1. Ti-for-Si substitution at the (011) twin interface in TiSi2 with the C54 structure, substituting for Si 1.1 Å from the boundary plane, one antisite atom per 1.13 nm², with a the shortest axis and c the longest: DFT-r2SCAN (remark: not checked against measurements) segregation energy from substitutional solution in the TiSi2 bulk (negative when the solute is bound) -0.08 eV